First-principles data

Formula; Space group; Case; Theory; Remark; Result
single C atom adsorbed on Rh(111); -; -; transition-state theory on r2SCAN+rVV10 with PBEsol's prefactor; "this method missed its lab check on barriers; the slab's magnetism may be an artefact"; "single-path hopping rate in the most favourable direction at 25 °C 23 s⁻¹; single-path hopping rate in the most favourable direction at 100 °C 5000 s⁻¹; single-path hopping rate in the most favourable direction at 250 °C 2.4e+06 s⁻¹; single-path hopping rate in the most favourable direction at 400 °C 7.4e+07 s⁻¹"
amorphous InZnO_x (In/Zn = 5/1); -; "O atom (neighbours In at 2.17 Å (which has 4 O), In at 2.18 Å (5 O), In at 2.19 Å (6 O), In at 2.33 Å (6 O); 3.61 Å from the defect) at an O vacancy holding two H (charge 0; as two H on metals; the missing O was bonded to 2 In and 1 Zn; nearest metals Zn at 1.9 Å, In at 2.2 Å, In at 2.4 Å, Zn at 3.2 Å and In at 3.4 Å)"; DFT-r2SCAN; "such values missed their lab check; a learned potential made the glass; the structure isn't a minimum in HSE06"; "¹⁷O quadrupole coupling constant (C_Q) 2.27 MHz; asymmetry parameter of the nuclear quadrupole interaction 0.67"
non-crystalline Al2O3 layer over a non-crystalline InGa3Zn2O8 underlayer; -; "O atom (bonded to 1 Ga at 1.84 Å and 2 Zn at 1.89 to 1.92 Å; 2.7 Å from the defect's centre; 1.4 Å into the amorphous InGa3Zn2O8 from the interface) at a Ga vacancy with added H (charge -2; 1.6 Å into the amorphous InGa3Zn2O8 from the interface) in a stack"; PBEsol ΔSCF on HSE06 geometries; "atoms' shifts narrowly missed their lab check; one small model of the interface; includes a wider rearrangement of the stack; atoms move off their sites"; "EB − ⟨EB⟩ for O 1s (average taken inside the amorphous InGa3Zn2O8 without the defect) -1.24 eV; oxygen 1s chemical shift excluding final-state screening, referred to the average photoemission line inside the amorphous InGa3Zn2O8 film without the defect -1.41 eV; ΔBE(O 1s), final-state component, w.r.t. avg. BE inside defect-free a-InGa3Zn2O8 0.17 eV"
fourth transition state in the aqueous cleavage of the Si-O bond of Si(OH)F2-OH by water (helped by H3PO4); -; "3 further explicit waters, etchant at 1 mol/L, associative path; at this point: Si-O breaks"; B3LYP-D4/C-PCM; -; "length of the Si–O bond to the leaving group 2.785 Å; imaginary frequency magnitude 80 cm-1"
H_i near Al2O3/As-terminated GaAs(001); -; interface 2: Al2O3/bottom GaAs(001) face, termination: As, depth into GaAs: 1.0 Å, bonded neighbors: 1 As (charge +1), 1 As (charge -1); HISS; "one site in one model; shallow levels aren't counted"; "q(EF = E_VBM), GaAs 1 e; thermodynamically stable charge state at EF = E_CBM in GaAs -1 e"
dangling bond of Ge3≡Ge• type near the Ge(001)/HfO2 interface; -; 0.6 Å into the Ge from interface 1, the upper (001) face of Ge against HfO2, total charge 0, reaction: Ge• + HCl → Ge-Cl + H; RPBE; "one path at one site in one model; the released atom ends up bonded, not free; an end point may not be fully relaxed; more than one step, with one saddle converged; not checked against measurements"; back-reaction barrier, Eb,rev 0.42 eV
Mn substituting for Cu at the Σ5 (210)[001] symmetric tilt grain boundary in fcc Cu; -; one Mn atom per 0.14 nm² of boundary, pulled along its normal at 0 K with the lateral lattice held, 30-site bicrystal 3.6 Å across at its narrowest with boundaries 12 Å apart, strain counted from the clean bicrystal's length, tension positive; DFT-PBEsol; -; "stress along the loading direction at 0% strain -2.9 GPa; stress along the loading direction at 3% strain 2.8 GPa; stress along the loading direction at 6% strain 7.7 GPa; stress along the loading direction at 9% strain 11.8 GPa; stress along the loading direction at 12% strain 15.1 GPa; stress along the loading direction at 15% strain 17.7 GPa"
gaseous AlMe2Et; -; name: ethyldimethylaluminium; binary-encounter-Bethe (BEB) theory on G0W0 levels//ωB97X-D3(BJ); not checked against measurements; energy of the electron-impact ionisation cross-section maximum 67 eV
antipolar Pbca HfO2 co-doped with 3.12% Y on the cation sublattice and 1.56% H on the anion sublattice; -; zero stress, one Hf31YO63H special quasirandom structure (SQS); r2SCAN+rVV10; not checked against measurements; "shortest pseudocubic lattice parameter 4.999 Å; intermediate pseudocubic lattice constant 5.058 Å; longest pseudocubic lattice parameter 5.224 Å"
β-Si3N4(0001) with 6.0 F and 6.0 NH per nm²; -; etch step (*N)2(*NH)SiF + COF2(g) → (*N)2SiF2 + *NH(COF) (COF2 breaking the Si-N back bond (to *NH)), 1.50 nm² cell; r2SCAN+rVV10; charges from the smooth valence density; "q_Bader(reacting Si) at the TS 3.16 e; q_Bader(reacting N) at the TS -1.67 e; q_Bader(reacting C) at the TS 2.12 e; q_Bader(reacting F) at the TS -0.67 e"
wurtzite zinc oxide; P63mc, no. 186; K substituting for Zn, charge 0, spin 1/2, about Cs symmetry, nucleus: K with 5 O at 2.39 to 3.16 Å, part of the defect, 2.39 Å from the atom with the most spin; DFT-HSE06; -; "³⁹K quadrupole coupling χ = eQV_zz/h 4.52 MHz; nuclear quadrupole coupling asymmetry η 0.14; Voronoi atomic spin population ρ 0.023 electrons; local p-channel spin population (PAW-sphere projection) 0.015 electrons; d-projected spin magnetization within the atom's PAW sphere 0.003 electrons"
tungsten mononitride (WN); Pm-3m, no. 221; B bound to the W vacancy; PBEsol on rescaled r2SCAN geometries; not checked against measurements; "log10 of the vacancy-to-host-atom ratio at which half of the boron is trapped at 100 °C -14.8; log10 of the vacancy-to-host-atom ratio at which half of the boron is trapped at 400 °C -9.0; log10 of the vacancy-to-host-atom ratio at which half of the boron is trapped at 800 °C -6.3"
gaseous BH(tBu)2⁻; -; doublet, anion of: bis(tert-butyl)borane; ωB97X-D3(BJ); "more diffuse functions might bind the anion more; the ion is at best metastable"; zero-point energy 6.906 eV
monolayer NbOClI in the NbOI2 structure with alternating Cl and I bridges and metal–metal dimers across the Cl bridges; -; structure relaxed starting from a polar configuration; HSE06 on r2SCAN+rVV10 geometries; not checked against measurements; "2D in-plane polarization Pin 117 pC/m; Z_eff per metal atom over its polar displacement 9.5 e"
reaction Sc(MeCp)2* + H* → Sc(MeCp)* + MeCpH* on Sc/Si-terminated ScSi(010) (axes c < a < b); -; MeCpH: 1-methylcyclopentadiene; RPBE//rev-vdW-DF2; "the saddle is only one stage's, and another may be higher; DFT didn't follow the whole path"; ETS − EIS, with the reactants adsorbed separately as the initial state 2.30 eV
Si0.5Ge0.5(100)-(2×1) slab whose dimer atoms each carry one Cl; -; "Ru atom (in O3Ru; bonded to 3 O, and to Ge of the surface) of reacted RuO4 (split into O2Ru (on Ge and Si), O (on Ge and Si) and O (on Si)), adsorbed at an areal density of 0.82/nm²"; r2SCAN ΔSCF on r2SCAN+rVV10 geometries; "its lab check passed, but had no case like this; one random arrangement of the alloy; its calibration, in a metal, may not carry over; other products may be lower; less sure, as electrons probably drifted into a level that the hole pulls down; less sure for a transition metal in a compound"; Ru 3d5/2 binding energy (referenced to the vacuum level of the adsorbate-free surface, calibrated to one measured line) 287.33 eV
gas-phase protolysis Ni(CH2CHCH2)2 + CH3C(O)OH → Ni(CH2CHCH2)(CH3C(O)O) + CH3CHCH2; -; -; transition-state theory with Eckart tunneling on ωB97M-V//ωB97X-D3(BJ); this method missed its lab check on rates; "log₁₀ of the second-order rate constant (cm³ molecule⁻¹ s⁻¹) in the infinite-pressure limit at 100 °C -20.5; log₁₀ of the second-order rate constant (cm³ molecule⁻¹ s⁻¹) in the infinite-pressure limit at 200 °C -19.4; log₁₀ of the second-order rate constant (cm³ molecule⁻¹ s⁻¹) in the infinite-pressure limit at 300 °C -18.6; log₁₀ of the second-order rate constant (cm³ molecule⁻¹ s⁻¹) in the infinite-pressure limit at 400 °C -18.0"
ferroelectric orthorhombic hafnium oxide; -; Ti substituting for Hf complexed with N substituting for O, charge +1, at a 3-fold site of O, C1 symmetry, atom: the defect's N, with 1 O, 1 Ti and 2 Hf as neighbours; DFT-r2SCAN; -; "Einstein frequency along the stiffest axis (all other atoms fixed) 676 cm-1; Einstein wavenumber along the intermediate principal axis (all other atoms fixed) 543 cm-1; Einstein wavenumber along the softest principal axis (all other atoms fixed) 429 cm-1"
a single Ag adatom on Al(111) under 3% of biaxial compression; -; -; transition-state theory on PBEsol with r2SCAN+rVV10's prefactor; "not checked against measurements; only a scale, as the barrier is under 3 kT"; "single-path hopping rate in the most favourable direction at 25 °C 1.3e+11 s⁻¹; single-path hopping rate in the most favourable direction at 100 °C 2.1e+11 s⁻¹; single-path hopping rate in the most favourable direction at 250 °C 3.5e+11 s⁻¹; single-path hopping rate in the most favourable direction at 400 °C 4.7e+11 s⁻¹"
amorphous In-Zn oxide (In:Zn = 2:1); -; "O atom (bonded to 3 In; to 3 In and 1 Zn without the defect; 2.67 Å from the defect) at an O vacancy holding two H (charge 0; as two H on metals; the missing O was bonded to 4 In; nearest metals In at 2.1 Å, In at 2.3 Å, In at 2.4 Å, In at 2.8 Å and Zn at 3.7 Å)"; DFT-r2SCAN; "not checked against measurements; a learned potential made the glass; with the core hole its sign may differ"; "initial-state O 1s core-level binding energy shift relative to the O average in the defect-free film 0.23 eV; initial-state O 1s core-level binding energy shift relative to the same atom in the defect-free structure 0.23 eV"
non-crystalline Al2O3 layer over a non-crystalline In3GaZn2O8 underlayer; -; "O atom (bonded to 3 Al at 1.77 to 1.88 Å; 2.4 Å from the defect's centre; 2.7 Å into the amorphous Al2O3 from the interface) at an O vacancy (charge +2; 3.3 Å into the amorphous Al2O3 from the interface) in a stack"; HSE06 ΔSCF; "atoms' shifts narrowly missed their lab check; one small model of the interface; includes a wider rearrangement of the stack"; EB − ⟨EB⟩ for O 1s (average taken inside the amorphous Al2O3 without the defect) 1.23 eV
calcium fluoride (CaF2); Fm-3m, no. 225; Co at an interstitial site, in the lowest-energy configuration along its migration path; DFT-PBEsol; not checked against measurements; "ΔV_rel (q = +1, EF = EV) 9.9 Å^3; relaxation volume for q = +1, EF at the CBM 20.7 Å^3"
gaseous TaCl4(NH2); -; name: amidotetrachlorotantalum; G0W0@ωB97X-D3(BJ)//ωB97X-D3(BJ); not checked against measurements; "binding energy of occupied level 13 counted down from the HOMO, degenerate levels counted once 25.4 eV; binding energy of occupied level 14 counted down from the HOMO, degenerate levels counted once 27.2 eV"
pristine (111) facet of Ni; -; ordered monolayer of the phosphonic acid C7H9O3P (R-PO(OH)2 → RPO3H* + ½ H2, R = benzyl), packing density 3.21 molecules/nm², 1 per supercell; r2SCAN+rVV10 on rev-vdW-DF2 geometries; "not checked against measurements; uncertain by about 0.2 μB"; change in slab spin moment due to the molecular overlayer (ferromagnetic state) 0.3 μB per molecule
AlH2(Me-amd)/Ru(0001); -; Me-amd: N,N'-dimethylacetamidinate; detailed balance with unit sticking on RPBE//rev-vdW-DF2; "the same calculation in rev-vdW-DF2 missed its lab check on binding energies; some starts fell apart, so it may be short-lived"; log10 of the thermal desorption rate constant k_des in s⁻¹ at 400 °C -2.2
rhodium aluminide (RhAl); Pm-3m, no. 221; vacancy-assisted Ca migration, replacing rhodium, with a rhodium-site vacancy as its partner; PBEsol on r2SCAN geometries; "the same calculation in r2SCAN missed its lab check; may not be converged with the cell's size; an upper bound"; activation energy for diffusion with a frozen-in vacancy concentration 3.34 eV
amorphous InGaO_x (In/Ga = 1/2); -; "O atom (bonded to 3 In and 1 Ga; 2.73 Å from the defect) at an O vacancy holding one H (charge +1; as H on metal; the missing O was bonded to 1 In and 2 Ga; nearest metals Ga at 1.7 Å, In at 2.0 Å, Ga at 2.6 Å, Ga at 3.3 Å and In at 3.4 Å)"; DFT-r2SCAN; "such values missed their lab check; a learned potential made the glass"; "¹⁷O quadrupole coupling constant (C_Q) -3.15 MHz; asymmetry parameter of the nuclear quadrupole interaction 0.64"
free-standing (101) slab of tetragonal (P42/nmc) ZrO2 with 6 cation layers; -; indexed on a 3.6 × 3.6 × 5.2 Å cell, 2 H2O adsorbed on each face, 2 Y substituting for Zr and 1 O vacancy per 45 Å² cell, dopants in the central layers; LDA on r2SCAN+rVV10 geometries; not checked against measurements; energy to dissolve bixbyite Y2O3 in the host and precipitate monoclinic ZrO2 -0.194 eV per Y
in-plane F diffusion in the Σ5 (310)/[001] symmetric tilt GB of BCC W; -; -; DFT-r2SCAN; this method missed its lab check; "ΔE_sub of F relative to the most stable F state there 0.33 eV; relative energy of interstitial F, referenced to the most stable F state there 0.00 eV"
amorphous GaZnO_x (Ga/Zn = 1/1); -; "O atom (of a hydroxyl; neighbours Ga at 1.88 Å (which has 5 O), Zn at 2.02 Å (4 O); H at 0.994 Å; 0.99 Å from the defect) at interstitial H (charge +1; as a hydroxyl; nearest metals Zn at 2.2 Å, Ga at 2.3 Å, Zn at 2.4 Å, Zn at 2.6 Å and Ga at 2.6 Å)"; r2SCAN with half a core hole; "such values missed their lab check; a learned potential made the glass"; "O K-edge XAS onset shift vs. the same atom in the defect-free structure 2.14 eV; shift of the intensity-weighted mean energy of the O K-edge absorption vs. the same atom with the defect absent 1.30 eV"
GaAs(110) surface carrying 2.2 adsorbed oxygen atoms per nm², with no adsorbates beforehand; -; reaction 1/2 O2(g) → O(surface), surface unit cell of 1.35 nm²; rev-vdW-DF2//r2SCAN+rVV10; "r2SCAN+rVV10 missed its lab check on metals; a rebuilt layer, which a real surface needn't reach"; "average reaction energy from zero to this coverage -2.52 eV; mean energy change of the reaction on going from 0.7 nm⁻² to this coverage -2.78 eV"
interstitial H in amorphous In-Ge oxide (In:Ge = 5:1); -; 155-atom sample no. 5; HSE06 + transition-state theory with r2SCAN prefactors; "a learned potential made the glass; the activation energy is too high, to judge by measurements on In-Ga-Zn oxides"; "log10 of the defect diffusion coefficient in cm²/s for charge state +1 at 100 °C -17.7; log10 of the defect diffusion coefficient in cm²/s for charge state +1 at 200 °C -14.5; log10 of the defect diffusion coefficient in cm²/s for charge state +1 at 300 °C -12.3; log10 of the defect diffusion coefficient in cm²/s for charge state +1 at 400 °C -10.8"